Computed values

According to r²SCAN, ZrNiZnSi2 (I-4m2, #119) has a V/N of 14.3 Å^3/atom.

According to r²SCAN, Li6LaSc (P4/mmm, #123) (cell parameters taken from Mg6LaSc) has a density of states within about 0.2 eV of the Fermi energy of 1.274 states/eV per atom.